First-principles data

According to PBE+D3(BJ), Al2TeSe in R3m, No. 160 (remark: without LO-TO splitting) has a highest zone-center phonon frequency of 447 cm-1.